Crystal	Space group	Functional	ΔEf [eV per atom]
ordered SnSe0.2S0.8	Cmc2_1, No. 36	r2SCAN	-0.47
Zr2VCo	Pnma	r2SCAN	0.07